Calculated properties

* SrTa8O14 [Pbam]: r2SCAN's bands fitted to HSE06's (with spin-orbit coupling) electronic band gap used (HSE06 hybrid functional, spin-orbit effects included) 1.02 eV
* AsIO5 [Cc], (111) surface: r2SCAN γ_surf 0.3 J m⁻²
* Ag₂BeSnSe₄ [I-4, #82]: HSE06 calculated min. direct gap 1.46 eV, volumetric mass density 5.57 g/cm³, E_hull (compound itself excluded from the hull) 1 meV atom⁻¹
* Sc₅Si₆ [Cmmm, #65]: r2SCAN+rVV10 shear modulus 71 GPa, Young modulus 175 GPa
* Ru₆Ga₅Ge [P-3m1, #164]: r2SCAN volumetric mass density 10.54 g/cm³, E_hull (compound itself excluded from the hull) 0 meV atom⁻¹, atomisation energy per atom 4.98 eV atom⁻¹, DOS at the Fermi level 0.82 per eV per atom
* Ga₃BN₄ [Cm, #8]: HSE06 calculated min. direct gap 3.67 eV, calculated Eg (with SOC) 3.67 eV, volumetric mass density 5.79 g/cm³, E_hull (compound itself excluded from the hull) 281 meV atom⁻¹
* CuScTe₂ [R3m, #160]: r2SCAN magnetization M 0.0 μ_B/atom
* defect spinel Zn₂Ti₃O₈: HSE06 highest Γ-point phonon frequency without LO–TO splitting (HSE06) 756 cm^-1, IR intensity of the strongest mode (HSE06) 3870 km/mol per formula unit, volume-normalized sum of all IR mode intensities calculated with HSE06 105.08 km/mol per Å³, fraction of the total IR intensity in the strongest line (HSE06) 25 %